Simulation summary

Compound, Space group, experiment, Theory, Remark, Result
zinc-blende gallium(III) nitride, -, "density 6.08 g/cm³ (zincblende), a = 4.5 Å (cubic)", GGA-PBEsol, -, ρ 6.104 g/cm3; mean distance to the closest neighbouring atom 1.948 Å; lattice parameter along the a axis 4.500 Å; mean bond length between the N site and its 4 nearest neighbours 1.948 Å
TiMo2, I4/mmm, -, PET-OMat-S (machine-learned potential), without LO-TO splitting, highest-frequency Γ mode without LO–TO splitting 252 1/cm
YGaN2, "P-4m2, No. 115", -, GGA-PBE, -, B_0 125 GPa
ScGa2AlN4, "Cmmm, No. 65", -, LDA, -, calculated minimum vertical band gap 0.329 eV